Calculated properties

crystal  case  method  remark  result
methyl-functionalized amorphous SiO2 (model of SiOCH) with 2.8 Si-CH3/nm² and 1.4 OH/nm²  reaction GeH4 → GeH3* + H* (with the H going to the surface's O, opening one of the surface's Si-O bonds), 1.45 nm² cell, gas at 10 Pa  transition-state theory on r²SCAN+rVV10  this method missed its lab check on sticking probabilities; a lower path may exist; one patch of a glass that a learned potential made; the slab may have a lower form; with estimated vibrations  log10 of the net rate per site in s⁻¹, ignoring competing reactions (150 °C) -29.7; log10 of the net rate per site in s⁻¹, ignoring competing reactions (250 °C) -23.7; log10 of the net rate per site in s⁻¹, ignoring competing reactions (350 °C) -19.6; log10 of the net rate per site in s⁻¹, ignoring competing reactions (450 °C) -16.7
NH2/NH-terminated amorphous Si3N4 (4.3 NH2/nm², 4.3 NH/nm²)  reaction NH2* + APTES → C9H22NO3Si* + NH3 (APTES = (3-aminopropyl)triethoxysilane), 1.16 nm² cell, gas at 10 Pa  transition-state theory on rev-vdW-DF2//r²SCAN+rVV10  this method missed its lab check on sticking probabilities; crowded by its periodic images; its edge-sharing tetrahedra may be unusually reactive; one patch of a glass that a learned potential made; the slab has a lower form; with estimated vibrations  log10 of the net rate per site in s⁻¹, ignoring competing reactions (150 °C) -7.2; log10 of the net rate per site in s⁻¹, ignoring competing reactions (250 °C) -6.4; log10 of the net rate per site in s⁻¹, ignoring competing reactions (350 °C) -5.8; log10 of the net rate per site in s⁻¹, ignoring competing reactions (450 °C) -5.4
amorphous Al2O3 film surface with an areal OH density of 7.2/nm²  reaction O-H* + Mo(PhEt)2 → O-Mo(PhEt)(PhEt·H)* (Mo(PhEt)2 = bis(ethylbenzene)molybdenum) at a full inhibitor layer of acetylacetone (enol) (bound by Hacac + OH* → C5H7O2* + H2O; 3.6 per nm²), less one molecule per cell,, 1.11 nm² cell, gas at 10 Pa  transition-state theory on r²SCAN+rVV10  not checked against measurements; a lower path may exist; an unconfirmed saddle; crowded by its periodic images; one patch of a glass that a learned potential made; the product can fall back, so it assumes a further step that takes 1 s; the slab has a lower form; with estimated vibrations  log10 of the net rate per site in s⁻¹, ignoring competing reactions (150 °C) -34.2; log10 of the net rate per site in s⁻¹, ignoring competing reactions (250 °C) -30.8; log10 of the net rate per site in s⁻¹, ignoring competing reactions (350 °C) -28.5